VPd2 in Cmcm / DFT-PBEsol / magnetization M: 0.20 μB/atom